With SevenNet-l3i5 (machine-learned potential), we obtain for Np in P4/nmm a lowest zone-center optical phonon frequency (negative if imaginary) of 39.87 cm-1. With PET-OMat-S (machine-learned potential), we obtain for SrCaFe2O4 in I4/mmm a lowest zone-center optical phonon frequency (negative if imaginary) of -147.8 cm-1. Calculations on In2Ga3P4As in Cm with MACE-MPA-0 (machine-learned potential) yield a lowest zone-center optical phonon frequency (negative if imaginary) of 61.66 cm-1. With DFT-PBEsol, we obtain for Li3CuI4 in Amm2 a lowest zone-center optical phonon frequency (negative if imaginary) of 28.43 cm-1, an orientationally averaged electronic relative permittivity εr,∞ of 3.935 and a mean long-wavelength refractive index of 1.984. Calculations on Pd3Al in P63/mmc with HISS yield a lowest zone-center optical phonon frequency (negative if imaginary) of -86.06 cm-1. With MACE-MPA-0 (machine-learned potential), we obtain for CoPdNi3 in Imm2 a lowest zone-center optical phonon frequency (negative if imaginary) of 109.9 cm-1. Calculations on Ir3PtAl4 in P2/m with PET-MAD-S 1.6 (machine-learned potential) yield a lowest zone-center optical phonon frequency (negative if imaginary) of 67.77 cm-1. Calculations on Ba2IrCuO6 in Fm-3m with PET-OMat-S (machine-learned potential) yield a lowest zone-center optical phonon frequency (negative if imaginary) of 69.96 cm-1. Calculations on TaWRhNi5 in Amm2 with DFT-PBEsol yield a lowest zone-center optical phonon frequency (negative if imaginary) of 92.95 cm-1. With DFT-PBEsol, we obtain for Rb2Li2ZrSe4 in C222 a lowest zone-center optical phonon frequency (negative if imaginary) of 28.65 cm-1. With HSE06+D3(BJ), we obtain for C24H12B2N4S4 in P-1 (at 1 GPa) a lowest zone-center optical phonon frequency (negative if imaginary) of 40.16 cm-1. With MACE-MPA-0 (machine-learned potential), we obtain for In2BAl2P5 in I-4m2 a lowest zone-center optical phonon frequency (negative if imaginary) of 56.58 cm-1.